Si: the Si(001) surface with 3 N and 2 H added, structure b355f9; PBEsol; energy change from the start: 0.11 eV